First-principles data

Calculations on the gas-phase dissociation AuMe3(PMe3) → AuMe2(PMe3) + CH3 with r2SCAN-D4//ωB97X-D3(BJ) (remark: not checked against measurements) yield a bond dissociation energy (BDE) at 0 K of 2.27 eV.
With ωB97M-V//ωB97X-D3(BJ), we obtain for the unimolecular decomposition of CHF2CHF(g) to C2HF3(g) and H(g) (parent molecule: 1,2,2-trifluoroethyl radical) (remark: not checked against measurements) a bond dissociation energy (BDE) at 0 K of 1.82 eV.
With PBE0-D3(BJ)//ωB97X-D3(BJ), we obtain for the gas-phase dissociation SiEt(NMe2)3 → Si(NMe2)3 + C2H5 (remark: not checked against measurements) a bond dissociation energy (BDE) at 0 K of 3.55 eV.
Calculations on the gas-phase dissociation Co(MeCp)(CO)2 → Co(MeCp)(CO) + CO with r2SCAN-D4//ωB97X-D3(BJ) (remark: not checked against measurements; the double hybrid and the other functionals disagree) yield a bond dissociation energy (BDE) at 0 K of 2.01 eV.
Calculations on the gas-phase dissociation PH(NHMe)2 → P(NHMe)2 + H with r2SCAN-D4//ωB97X-D3(BJ) (remark: not checked against measurements) yield a bond dissociation energy (BDE) at 0 K of 3.13 eV.
With B2GP-PLYP-D3(BJ)//ωB97X-D3(BJ), we obtain for the gas-phase dissociation c-C4F8O → C4F7O (SMILES F[C]1OC(F)(F)C(F)(F)C1(F)F) + F (parent molecule: octafluorotetrahydrofuran) (remark: not checked against measurements) a bond dissociation energy (BDE) at 0 K of 5.07 eV.
With B2GP-PLYP-D3(BJ)//ωB97X-D3(BJ), we obtain for the gas-phase dissociation SiF3(OtBu) → SiF2(OtBu) + F (remark: not checked against measurements) a bond dissociation energy (BDE) at 0 K of 6.99 eV.
With PBE0-D3(BJ)//ωB97X-D3(BJ), we obtain for the gas-phase dissociation Ge(O)Me → GeO + CH3 (remark: not checked against measurements) a bond dissociation energy (BDE) at 0 K of 0.69 eV.
Calculations on the gas-phase dissociation Se(SMe)2 → Se(SMe) + SMe with B2GP-PLYP-D3(BJ)//ωB97X-D3(BJ) (remark: not checked against measurements) yield a bond dissociation energy (BDE) at 0 K of 2.08 eV.
With ωB97M-V//ωB97X-D3(BJ), we obtain for the gas-phase dissociation PCl2(SMe) → PCl(SMe) + Cl (remark: not checked against measurements) a bond dissociation energy (BDE) at 0 K of 3.37 eV.
Calculations on the gas-phase dissociation SiMe2(OH)2 → SiMe(OH)2 + CH3 with PBE0-D3(BJ)//ωB97X-D3(BJ) (remark: not checked against measurements) yield a bond dissociation energy (BDE) at 0 K of 3.90 eV.
With ωB97M-V//ωB97X-D3(BJ), we obtain for the gas-phase dissociation HfCl2(OMe) → HfCl(OMe) + Cl (remark: not checked against measurements; the spin-orbit correction may lower a closed shell slightly too much) a bond dissociation energy (BDE) at 0 K of 5.02 eV.